Calculated properties

isolated slab with 6 metal-atom layers built from bulk ferroelectric Pca21 Hf₀.₅Zr₀.₅O₂ in the (001) orientation, polar axis c, Hf and Zr in alternate planes, with 1 × (O replaced by N on the positive face and O replaced by F on the negative face) per 26 Å² cell | r2SCAN on r2SCAN+rVV10 geometries (remark: not checked against measurements; rough, as the bare film leaves this phase) | energy change from the bare film (per pair of charges put on the faces, taking up HF and NH3 and giving off H2O, negative if favorable) 2.710 eV
pristine iridium (100) surface, recoil ejection of Ir from the surface, primary knock-on atom: outermost Ir with 8 Ir–Ir bonds to the surface, 9.032 eV along the outward normal, 1.18 nm² simulation cell, 0 K, one trajectory | r2SCAN molecular dynamics | atomic-sphere-projected spin magnetic moment of the iridium at 17.32 fs into the trajectory 0.00 μB | atomic-sphere-projected spin magnetic moment of the iridium at 37.23 fs into the trajectory 1.66 μB | atomic-sphere-projected spin magnetic moment of the iridium at 59.12 fs into the trajectory 1.85 μB | atomic-sphere-projected spin magnetic moment of the iridium at 79.94 fs into the trajectory 2.06 μB | atomic-sphere-projected spin magnetic moment of the iridium at 109.92 fs into the trajectory 2.21 μB | atomic-sphere-projected spin magnetic moment of the iridium at 145.58 fs into the trajectory 2.34 μB
amorphous multicomponent oxide with In, Ga and Zn cations in a mole ratio of 1:3:6, Zn atom (bonded to 4 O; 3.76 Å from the defect) at an O vacancy holding two H (charge 0; as two H on metals; the missing O was bonded to 1 Ga and 3 Zn; nearest metals Ga at 1.6 Å, Zn at 2.1 Å, Zn at 2.2 Å, Zn at 2.7 Å and Zn at 3.4 Å) | LAK on r2SCAN geometries (remark: such values missed their lab check; a learned potential made the glass) | ⁶⁷Zn NQCC (C_Q) 14.9 MHz
a 2-atom Nb cluster on α-cristobalite SiO2(101) with 2.4 OSiMe3 and 2.4 OH per nm², unreacted with the surface | rev-vdW-DF2 (remark: the same calculation in r2SCAN+rVV10 missed its lab check; may include a change of the surface itself; an atom lies within the surface; rests on an intact structure that is metastable against reacting with the surface; the flat form isn't level) | ΔE(upright or heaped − flat-lying) 0.34 eV
interfacial Ge in the Mo(110)/Si₃N₄(0001) coincidence interface (beta polymorph of Si₃N₄), areal solute density 1/1.05 nm⁻², commensurate 15:2 surface cells, θ = 19.5°, ε(Si₃N₄) = 3.6%, 1.5% | r2SCAN (remark: not checked against measurements; an idealized interface, with no sites tried inside the Si3N4; the fracture surfaces are metastable) | fracture-surface segregation energy of a solute in Mo, from a bulk substitutional site to the Mo fracture surface, negative if bound -1.79 eV
3C-SiC (F-43m) with Se on 3.12% of the Si sites (1.5×10²¹ cm⁻³), periodic array of neutral dopants, at the undoped r2SCAN lattice, site symmetry -43m, no spin-orbit coupling | LAK on r2SCAN geometries (remark: the same calculation in HSE06 missed its lab check; another form is close in energy, and other methods may prefer it) | theoretical host band gap change from the same number of free electrons alone (jellium countercharge, no dopant atoms) -0.103 eV | electron effective mass from the plasma frequency (undoped host in jellium, same n) 0.414 m₀ | unscreened plasma frequency of the undoped host with the same number of electrons in a jellium background 3.17 eV
monoclinic zirconium dioxide, C-on-O substitution (CO), three-coordinate oxygen site, charge state -2, defect density 1 × 10^20 cm^-3, without electron-phonon scattering, unit cell with a < b < c | HSE06 (partly with r2SCAN force constants) + T-matrix and Boltzmann transport (remark: the same calculation in r2SCAN missed its lab check on dopants that give free carriers; the defect's scattering is probably a little low; the host's anharmonic force constants fit less well than usual) | lattice thermal conductivity κ_lat in the [100] direction at 300 K 9.27 W m⁻¹ K⁻¹ | lattice thermal conductivity along the b axis at 300 K 10.1 W m⁻¹ K⁻¹ | lattice thermal conductivity perpendicular to the ab plane at 300 K 8.06 W m⁻¹ K⁻¹
initially bare Rh(100), after adsorbing 3.5 S per nm², 1.15 nm² cell | RPBE//r2SCAN+rVV10 (remark: r2SCAN+rVV10 missed its lab check on level shifts) | electronic work function 5.06 eV | work function shift with respect to the unmodified surface 0.14 eV
wurtzite GaN (P63mc), Cd on Ga's site next to F on N's site, charge 0, spin 1/2, about C1 symmetry, nucleus: Ga with 3 N at 1.94 to 1.96 Å, with the most spin | r2SCAN on HSE06 geometries (remark: this charge is never the stable one; the isotropic part lacks core polarization; in a test radical the isotropic part was over 25% off the all-electron value) | ⁶⁹Ga isotropic hyperfine coupling 1668 MHz | axial hyperfine coupling constant b of ⁶⁹Ga (with A∥ = a + 2b) 73.8 MHz
monoclinic HfO2 (P21/c), S on O's site next to a vacancy of O, on the O site with 3 Hf neighbours at a mean 2.08 Å and the O site with 3 Hf neighbours at a mean 2.08 Å, net spin 1 μB at charge +3 and 0 μB at charge +2, in a metastable form at charge +2 | r2SCAN (remark: it has rearranged away from the named sites; one charge is never the lowest (negative U); such values missed their lab check) | ħω_eff, charge state q = +3, along the +3/+2 configuration coordinate 27 meV | E_rel (q = +2, from the q = +3 geometry) 1.08 eV | Huang–Rhys factor in charge state +2, starting from the geometry of charge state +3 30 | ħω_eff, charge state q = +2, along the +3/+2 configuration coordinate 30 meV | spectral width of the emission at T = 0 K (e⁻ capture, initial q = +3) 0.53 eV
In-Ga-O in the amorphous phase (In:Ga at. ratio 1:1), O atom (bonded to 3 Ga; 3.45 Å from the defect) at an O vacancy (charge +2; the missing O was bonded to 1 In and 2 Ga; nearest metals In at 2.2 Å, Ga at 2.4 Å, Ga at 2.8 Å, In at 2.9 Å and In at 3.4 Å) | HSE06 on r2SCAN geometries (remark: such values missed their lab check; a learned potential made the glass; includes a lasting rearrangement of the glass) | C_Q(¹⁷O) 4.68 MHz
aluminum nitride, pair made of a Ca-on-Al substitution and a missing N atom (CaAl–VN), charge +1, spin 1/2, about Cs symmetry, nucleus: Al with 4 N at 1.87 to 1.93 Å, 2.97 Å from the atom with the most spin, mean of 2 alike | r2SCAN on HSE06 geometries (remark: the sign means little, as η is near 1) | quadrupole coupling constant C_Q(²⁷Al) 3.41 MHz
4H-silicon carbide, pair made of an Al-on-Si substitution and a C interstitial (Al_Si–Cᵢ), 4H polytype, charge +3, Cs symmetry, local vibrational mode: the highest of 7 found about its light atoms, an asymmetric C-C-C stretch | r2SCAN (remark: further local modes may be missing) | harmonic vibrational frequency shift on substituting ¹³C for the defect's ¹²C -42.6 cm⁻¹ | ¹²C→¹³C isotope shift of the harmonic frequency for one C atom 1.32 Å from the defect's C -15.2 cm⁻¹
Fe/Zn(0001) (single adatom) | r2SCAN+rVV10 | d_min(adatom–Zn) at the saddle point of the lowest-energy hopping path 2.34 Å | height above the topmost atom of the clean surface at the saddle point of the lowest-barrier hop 1.70 Å | net Bader charge at the saddle point of the lowest-energy hopping path 0.14 e | abs(m_s) of the adatom from Hirshfeld partitioning, saddle point of the lowest-barrier hop 3.46 μB
Ru(acac)2(CO)₂* → Ru(acac)(CO)₂* + acac* on Ru(0001) with 5.0 O nm⁻² preadsorbed, 1.59 nm² cell, acac: acetylacetonate | harmonic transition-state theory on r2SCAN+rVV10//rev-vdW-DF2 (remark: the same calculation in rev-vdW-DF2 missed its lab check on clean surfaces' barriers; a lower path may have been missed; DFT didn't follow the whole path; may be too fast, as any rise to the separated fragments isn't counted) | log10 k_f(200 °C) in s⁻¹ 5.0 | log10 k_f(300 °C) in s⁻¹ 6.4 | log10 k_f(400 °C) in s⁻¹ 7.4
gas-phase formation of NbCl₃F₂ and HCl from NbCl₄F and HF by protonolysis | ωB97M-V//ωB97X-D3(BJ) | Eckart tunnelling correction κ for the highest-energy TS at 100 °C 1.2 | Eckart tunnelling correction κ for the highest-energy TS at 200 °C 1.1 | Eckart tunnelling correction κ for the highest-energy TS at 300 °C 1.1 | Eckart tunnelling correction κ for the highest-energy TS at 400 °C 1.1